Computed values

With HSE06, we obtain for CsZnAs [C2/m, no. 12] a theoretical lowest direct bandgap of 1.669 eV.